{"compound": "MoFe2GaN", "space_group": "No. 123", "method": "r2SCAN meta-GGA", "Ga 4p orbital occupancy per atom": 2.4, "centre of gravity of the occupied Ga 4p states with respect to the Fermi energy [eV]": -3.67, "N 2p orbital occupancy per atom": 4.2, "centre of gravity of the occupied N 2p states with respect to the Fermi energy [eV]": -7.01}
{"compound": "Ca2MgPd3Si4", "space_group": "P-4m2", "method": "r2SCAN meta-GGA", "bulk elastic modulus [GPa]": 99}
{"compound": "Nd2Re3B6", "space_group": "No. 15", "method": "r2SCAN meta-GGA", "reflectivity at 450 nm [%]": 46, "reflectivity at 550 nm [%]": 48, "reflectivity at 633 nm [%]": 50, "reflectivity at 650 nm [%]": 50}
{"compound": "mawsonite (Cu6Fe2SnS8)", "method": "r2SCAN meta-GGA", "Pugh ratio (K/G)": 2.36, "compressional wave velocity [km/s]": 5.03, "v_t [km/s]": 2.62, "Debye-averaged speed of sound [km/s]": 2.93, "Debye temp. [K]": 333, "minimum lattice thermal conductivity [W/(m·K)]": 0.83}
{"compound": "V5W2Al", "space_group": "No. 139", "method": "r2SCAN meta-GGA", "calculated band gap including spin-orbit coupling [eV]": 0.00}
{"compound": "La2Pd2Al3", "space_group": "No. 12", "method": "r2SCAN meta-GGA", "hyperbolic bandwidth [eV]": 0.00, "absorptive part ε_2 of the interband dielectric function averaged from 800 to 2500 nm": 41}
{"compound": "Sc3Ni6Ga2", "space_group": "No. 229", "method": "r2SCAN meta-GGA", "mean Bader charge on scandium atoms [e]": 1.39, "mean Bader charge on nickel atoms [e]": -0.57, "mean Bader charge on gallium atoms [e]": -0.37}
{"compound": "RaHf(BO3)2", "space_group": "No. 167", "method": "r2SCAN meta-GGA", "E_hull [meV per atom]": 0.0, "atomization energy per atom [eV atom⁻¹]": 6.91, "theoretical density [g/cm^3]": 6.48, "formation energy per atom including spin-orbit coupling [eV atom⁻¹]": -3.185}